Computed values

non-crystalline In-Ga oxide of metal composition In:Ga = 1:5, O atom (of a hydroxyl; neighbours Ga at 1.88 Å (which has 5 O), Ga at 1.95 Å (6 O); H at 1.004 Å; 1.0 Å from the defect) at interstitial H (charge -1; as a hydroxyl; nearest metals Ga at 2.3 Å, Ga at 2.4 Å, In at 2.6 Å, Ga at 2.8 Å and Ga at 3.0 Å)
functional: LAK ΔSCF on r2SCAN geometries
remark: a learned potential made the glass; metals trap two of the electrons, and in HSE06 such forms are almost never as stable as charge +1; without the cell's charged background, about 0.2 eV higher per unit of positive charge
EB(O 1s) − ⟨EB(O 1s, defect-free film)⟩: 0.67 eV

NH₃* + I* → NH₂* + HI* on the Si-terminated IrSi(011) surface (b < a < c)
functional: rev-vdW-DF2
remark: not checked against measurements
ΔE_rxn (species adsorbed separately): 1.34 eV

m-HfO₂, defect pair of substitutional aluminum on the hafnium site and an interstitial hydrogen atom, charge 0, C1 symmetry, atom: the defect's H, with 1 O and 1 Hf as neighbours
functional: DFT-r2SCAN
valence angle ∠(O–H–Hf): 62 deg
H···A distance (A = nearest acceptor faced by O–H, here O): 2.06 Å
oxygen–oxygen distance from the donor to the closest acceptor that its O–H bond points towards: 2.62 Å
angle at H between the donor O and the nearest acceptor (O) that the O-H group faces: 115 deg

TaF₅ on the bare NiAl(110) surface, not dissociated, surface concentration 1.08E14 cm-2
functional: vdW-DF2
remark: the same calculation in r2SCAN+rVV10 missed its lab check; counts from the monomer, though the vapour can be largely dimers
adsorbate binding energy Eb (more negative = stronger binding): -1.12 eV

surface reaction Ti(NH)I₃* + H* ⟶ Ti(NH)I₂* + HI* on the N/Ti-terminated TiN(100) slab
functional: harmonic transition-state theory on RPBE//rev-vdW-DF2
remark: only an estimate, as no saddle converged
log10(kf/s⁻¹) at 200 °C, per site at unit coverages: -2.5
log10(kf/s⁻¹) at 300 °C, per site at unit coverages: 0.2
log10(kf/s⁻¹) at 400 °C, per site at unit coverages: 2.2
log10 of the site-normalized backward rate constant in s⁻¹ at unit coverages, 300 °C: 10.6

HfN (Fm-3m), dissolved Zn, rich limits set by the pure elements or spontaneous vacancies, ignoring other compounds
functional: PBEsol on r2SCAN geometries
remark: the same calculation in r2SCAN missed its lab check
equilibrium activation energy Q for diffusion via Hf vacancies in the Hf-rich limit, measured from its lowest-energy site: 5.70 eV
equilibrium activation energy for diffusion by the N vacancy mechanism, relative to its most stable site (Hf-rich limit): 3.55 eV
equilibrium activation energy for diffusion by the Hf vacancy mechanism, relative to its most stable site (N-rich limit): 3.81 eV
equilibrium activation energy Q for diffusion via N vacancies in the N-rich limit, measured from its lowest-energy site: 9.24 eV

reaction Cu(hfac)2* → Cu(CF3C(O)CC(CF3)O)(hfac)* + H* on Al-terminated θ-CuAl2(001) precovered with 3.8 C2H5 per nm², 1.83 nm² cell, hfac: hexafluoroacetylacetonate
functional: harmonic transition-state theory on RPBE//rev-vdW-DF2
remark: the barrier may be too high, as the path starts above the reactants' lowest state; the layer rearranges into a higher form than its reference, and a lower one may exist; may be too fast, as any rise to the separated fragments isn't counted
decadic logarithm of the reactive sticking coefficient at 300 °C in the absence of blocking by the layer: -34.5

N_O in amorphous In-Ga-Zn-O (In:Ga:Zn = 1:4:1), at the oxygen site whose three bonds to gallium measured 1.83, 1.87 and 1.97 Å before defect formation
functional: HISS
remark: a learned potential made the glass; not checked against measurements, and a related check on crystals missed; one site in one model
incorporation energy of ½N₂ into the O vacancy (initial charge 0, final charge -1, Fermi energy at the CBM, negative if exothermic): -1.43 eV
incorporation energy of ½N₂ into the O vacancy (initial charge +2, final charge -1, Fermi energy at the CBM, negative if exothermic): -2.75 eV

Rh₈₀C₂₀ with an amorphous structure, quenched from the melt
functional: DFT-PBEsol
remark: some light atoms bonded to each other; not fully relaxed; a learned potential made the glass
N(EF): 1.2 states/(eV atom)

amorphous InGaZnO₄ generated with a cooling rate of 3 K/ps, Ga atom (bonded to 5 O; 3.71 Å from the defect) at an O vacancy (charge +2; the missing O was bonded to 2 Ga and 1 Zn; nearest metals Ga at 1.9 Å, Ga at 2.0 Å, Zn at 2.7 Å, Zn at 2.8 Å and Zn at 3.2 Å)
functional: DFT-r2SCAN
remark: not checked against measurements; a learned potential made the glass; without the cell's charged background, about 0.2 eV higher per unit of positive charge; with the core hole its sign may differ
initial-state Ga 1s core-level binding energy shift relative to the Ga average in the defect-free film: 0.33 eV
initial-state contribution to the Ga 1s binding energy shift, referenced to the same atom with no defect present: 0.01 eV

NH₂/NH-terminated amorphous Si₃N₄ after structural rearrangement, recoil ejection of H from the surface, T = 0 K, cell area A = 1.16 nm², outward recoil ⊥ surface, outermost H bound to 1 surface N
functional: r2SCAN molecular dynamics
remark: not checked against measurements; a learned potential made the glass
estimated outward kinetic energy of the ejected H atom after a recoil of 5.724 eV: 0.18 eV
estimated outward kinetic energy of the ejected H atom after a recoil of 7.524 eV: 2.11 eV

OSG (SiCOH) with two methyl groups per three Si atoms (modeled as Si₂₇C₁₈O₄₅H₅₄), one N2 molecule, diffusion bottleneck in a single cell, its center 1.8 Å from the closest atom of the guest-free glass, closest contact d(N–H) = 2.45 Å
functional: rev-vdW-DF2 on r2SCAN+rVV10 geometries
remark: not checked against measurements; the glass is a bond-switching model; the gas only turns or shifts at the saddle; the top is approximate, as no saddle converged
permeation activation energy EP (maximum along the most favorable pathway through the glass, measured from the free gas): 0.25 eV
energy barrier for diffusion along the easiest path through the glass (highest point minus lowest-energy site): 0.46 eV

gaseous LaMe3, name: trimethyllanthanum
functional: binary-encounter-Bethe (BEB) theory on Hartree-Fock orbitals with an ωB97M-V threshold
remark: not checked against measurements; Hartree-Fock's electronic state may differ from DFT's
maximum of the total ionization cross section σ_ion(E) for electron collisions: 17.0 Å²
position of the maximum in the electron ionisation cross-section: 64 eV

the gas-phase dissociation ReO3Me → ReO2Me + O
functional: PBE0-D3(BJ)//ωB97X-D3(BJ)
remark: not checked against measurements
BDE(0 K): 6.54 eV

polar Pca2₁ phase of HfO₂ with 6.25 cat.% Gd and compensating vacancies on 1.56% of O sites, (001) thin film under -1% epitaxial strain, equal biaxial, one Hf₃₀Gd₂O₆₃ SQS supercell, single-domain, Cartesian 1 along the longest lattice vector of the polar cell, 3 along +P with fluorite as the zero of polarization
functional: DFT (LDA)
remark: not checked against measurements
effective thin-film piezoelectric coefficient d33,f (substrate-clamped, along the surface normal): -3.15 pm/V

Sc5Si3 (P63/mcm)
functional: rev-vdW-DF2
volume: 19.4 A^3/atom

transition state in the aqueous oxidation of the Si-Si bond of SiH2(SiH3)-SiH3 (a cluster model of silicon) by H2O2 with HF, 3 further explicit waters, etchant at 1 mol/L, its parts already together, one-step oxidation; at this point: 2 Si-O bonds form, Si-Si breaks, O-O breaks and 2 H transfers
functional: B3LYP-D4/C-PCM
internuclear distance of the scissile Si–Si bond to the leaving group: 2.453 Å
modulus of the imaginary frequency ωi: 553 1/cm
forming Si–O bond distance: 2.590 Å
attack angle relative to the bond to the leaving group: 43 deg

MoHCl₃⁻ + Cl dissociation channel of electron attachment to an isolated MoHCl₄ molecule
functional: PBE0-D3(BJ)//ωB97X-D3(BJ)
remark: not checked against measurements
reaction threshold energy from thermochemistry at 0 K: -0.07 eV

amorphous form of Ga₂O₃, O atom (neighbours Ga at 1.96 Å (which has 5 O), Ga at 1.97 Å (5 O), Ga at 2.01 Å (6 O); 2.62 Å from the defect) at interstitial H (charge -1; as H on metal; nearest metals Ga at 1.5 Å, Ga at 3.0 Å, Ga at 3.1 Å, Ga at 3.1 Å and Ga at 3.2 Å)
functional: HSE06 ΔSCF on r2SCAN geometries
remark: not checked against measurements; a learned potential made the glass; usually not the lowest form at this charge; without the cell's charged background, about 0.2 eV higher per unit of positive charge
EB(O 1s) − ⟨EB(O 1s, defect-free film)⟩: -1.36 eV

the aqueous half-reaction [RuO2F2(H2O)] + H2O + 2 H⁺ + 2 e⁻ ⇌ [RuF2(OH)2(H2O)2]
functional: ωB97M-V/SMD//B3LYP-D4 with no outer waters
remark: this method missed its lab check; the method's mean absolute error on like measurements is 0.49 V
standard half-cell reduction potential versus SHE: 1.52 V

one added water molecule (whole or as two hydroxyls) in amorphous In-Zn oxide (In:Zn = 1:2), at a site beside a void where it rests at charge 0 as two hydroxyls, with O bonded to In at 2.12 Å, In at 2.20 Å, and O bonded to Zn at 1.99 Å, In at 2.25 Å, In at 2.33 Å, Fermi level at the conduction band minimum, against water vapour
functional: DFT-r2SCAN
remark: a learned potential made the glass; not checked against measurements, and a related check on crystals missed; without dispersion; one site in one model
defect formation energy E^f[X^q] for q = 0: -0.63 eV

clean (111) surface of copper, surface Cu atom (bonded to 9 Cu, and to O of the adsorbate; 0.1 Å above the adsorbate-free surface's top heavy atom) beside intact adsorbed EtOH, coverage = 1.14/nm2
functional: r2SCAN on r2SCAN+rVV10 geometries
Bader charge on Cu in the ground state: 0.16 e
QTAIM charge of Cu in the presence of the core hole, including the hole's charge: 0.66 e

α-cristobalite SiO₂(101) slab terminated by 4.9 single Si–OH groups per nm² of surface, etch step (*O)SnF3 + HCl(g) → *OH + SnClF3(g) (HCl breaking the last Sn-O back bond; once the site has reacted with 2 HF; Sn in place of the reacting Si atom; the site also has a dative bond to *OH), periodic slab with a lateral area of 1.63 nm²
functional: HSE06-D3(BJ)//r2SCAN+rVV10
remark: r2SCAN+rVV10 missed its lab check on barriers; the products lie above the transition state; the saddle covers only part of the step
activation energy from the adsorbed state: 0.85 eV
ΔETS vs. isolated reactants: 0.42 eV
overall reaction barrier, taken as the greatest climb from any state to a later one on the energy profile including desorption: 1.00 eV

one Ta atom on suspended single-layer 1H-WS₂ with two vertically aligned S vacancies, one per face, at the saddle point for penetration through the sheet
functional: r2SCAN+rVV10
perpendicular distance from the mid-plane of the sheet: 0.00 Å
Bader charge of Ta: 0.77 e
m_Hirshfeld(Ta): 0.47 μ_B
N↑ − N↓: 1 μ_B
shortest Ta-W distance: 2.37 Å
shortest Ta-S distance: 2.65 Å

adsorbed Ta(CH₃NCH₂) on ε-TaN(101̄1) (N termination)
functional: optB88-vdW//rev-vdW-DF2
remark: the same calculation in rev-vdW-DF2 missed its lab check
E_form using solid Ta and CH₄, NH₃ and H₂ gases as references: 1.05 eV

Ge(100)-(2×1), with one H on each dimer atom, gain peak (mostly the symmetric C-H stretch of CH3 bonded to N) in the infrared difference spectrum (after less before, reacting groups only, field normal to the surface, 20 cm-1 line width) of the step Ge-H* + Hf(NMe2)4 → Ge-Hf(NMe2)3* + HNMe2, 1.3 nm² cell
functional: r2SCAN+rVV10
remark: not checked against measurements; this method's intensities are noisy on Si and Ge, and weak ones by twofold or more; the product may have lower forms
IR intensity gain per cell, expressed as a single line of equal peak height: 64 km/mol

amorphous Al2O3 with 7.2 OH per nm², reaction O-H* + Si(nPr)Cl3 → O-Si(nPr)Cl2* + HCl (Si(nPr)Cl3 = trichloro(propyl)silane), 1.11 nm² cell
functional: optB88-vdW//r2SCAN+rVV10
remark: r2SCAN+rVV10 missed its lab check on barriers; includes a surface proton's move; one patch of a glass that a learned potential made; other bonds change too; the slab has a lower form
activation barrier from the adsorbed state: 0.16 eV

wurtzite-structure AlN containing 8.33 at.% magnesium and 8.33 at.% silicon relative to total cations, single-domain (0001) epitaxial film, -1% biaxial strain, alloy modeled by one Al₄₀Mg₄Si₄N₄₈ SQS
functional: DFT-r2SCAN
remark: the same calculation in r2SCAN+rVV10 missed its lab check
effective thin-film piezoelectric coefficient d33,f (substrate-clamped, along the surface normal): 3.23 pm/V

antiparallel SnS₂ homobilayer with the stacking sequence AbC AcB, out-of-plane pressure of 4 GPa, stacking labeled bottom to top, anions in uppercase
functional: rev-vdW-DF2
remark: not checked against measurements
change in electrostatic potential from the bottom vacuum to the top vacuum: 61.2 mV
interlayer shear mode (SM) frequency for rigid layers: 34.8 1/cm
rigid-layer compressional mode frequency: 56.1 1/cm
V_top − V_bottom (mean electrostatic potential at each layer's atoms): 61.0 mV

NH₂ on Rh(111), simulation cell of 1.01 nm² in the surface plane
functional: optB88-vdW//rev-vdW-DF2
remark: a forced packing, past saturation
average formation energy per adsorbate with respect to NH₃ and H₂ gases, 15.9 adsorbates/nm²: 0.96 eV

aqueous [TiO(C4H2O4)(H2O)3], distorted octahedral, singlet, ligand bound by 2 carboxyl O; ligand, in any protonation state: maleate
functional: ωB97M-V/SMD//B3LYP-D4 with no outer waters
HOMO energy: -10.149 eV
E(LUMO) (may correspond to a diffuse state): 0.268 eV
ΔE_solv (continuum model): -240.7 kJ/mol
dipole moment: 18.20 D

gaseous Mo(NtBu)(NH2)2, name: diamido(tert-butylimido)molybdenum
functional: binary-encounter-Bethe (BEB) theory on Hartree-Fock orbitals with an ωB97M-V threshold
remark: not checked against measurements; Hartree-Fock's electronic state may differ from DFT's; a ground state's spin is unsure
maximum of the total ionization cross section σ_ion(E) for electron collisions: 23.5 Å²
position of the maximum in the electron ionisation cross-section: 74 eV